Mg2CdS2Se in Imm2 by HSE06 => calculated smallest direct gap 3.008 eV
Sn2K2TeSe5 in P1 by mBJ => calculated smallest direct gap 1.744 eV